The reaction O-GeH3* + H2O → O-GeH2(OH)* + H2 (co-reactant's ligand exchange; following O-H* + Ge2H6 → O-GeH3* + GeH4; the grafted Ge is bonded to one O of the surface; GeH3 = germyl) on SiO₂(101) (α-cristobalite, 4.9 single silanols/nm²) (periodic cell with a 1.63 nm² cross section) was studied in transition-state theory on HSE06-D3(BJ)//r2SCAN+rVV10 (remark: r2SCAN+rVV10 missed its lab check on barriers), where its log_10 k(300 °C) for barrier crossing by the adsorbed reactant (k in s⁻¹) equals -5.0 and its log_10 k(400 °C) for barrier crossing by the adsorbed reactant (k in s⁻¹) equals -2.8.